Simulation summary

With DFT-r2SCAN, we obtain for the (110) surface of CoPtCu in I4mm (11.3 Å film) a work function of 4.9 eV. With HISS+SOC, we obtain for a nanosheet of Nb2WS4Se2 in Cm (1 layer thick) a near-Fermi-level density of states (DOS, window half-width ≈ 0.2 eV) of 0.458 states/eV per atom. With r²SCAN+rVV10, we obtain for Zn substituting for Ga in ZrAuGa in Pnma (1 in 8) (remark: doubtful: it includes the strain energy of another functional's geometry) a substitution energy of 1.2 eV. With DFT-PBEsol, we obtain for the (110) surface of Pd4AuSn in C2/m (10.7 Å film) a surface energy per unit area of 1.7 J/m^2. With DFT-HSE06, we obtain for a Ba2RhNi2(11-20) slab in R-3m (4.2 Å slab) a calculated electronic band gap of 0.0 eV. With DFT (LDA), we obtain for Ni8CuAu in C2/m a net spin moment of 0.4 μB per atom. Calculations on the (10-10) surface of Cd6Se5Te in P31m (19.6 Å film) with N12 yield an IP of 5.4 eV. Calculations on a neutral Ga vacancy (site 2 of 2) in In2Ga3N5 in Imm2 (30-atom cell) with DFT-r2SCAN yield a total magnetization of the cell of 3 Bohr magnetons and a largest on-site spin moment of 0.657 Bohr magnetons. With BEEF-vdW, we obtain for La3Rh2PtSn3 in P31m a near-Fermi-level density of states (DOS, window half-width ≈ 0.4 eV) of 0.541 states/eV per atom. With DFT (LDA), we obtain for YPd6Sb4 in P-6m2 a near-Fermi-level density of states (DOS, window half-width ≈ 0.4 eV) of 0.461 states/eV per atom. With rev-vdW-DF2, we obtain for the Vac_Cd^0 defect in BeCdSe2 in P-4m2 (32-atom supercell, elemental reference states) (remark: doubtful: it includes the strain energy of another functional's geometry) a ΔE_f of 2.4 eV. Calculations on a Na6MgSn2(001) slab in C2/m (9.2 Å slab) with DFT-HSE06 (remark: doubtful: it includes the strain energy of another functional's geometry) yield a surface energy per unit area of 0.2 J/m^2.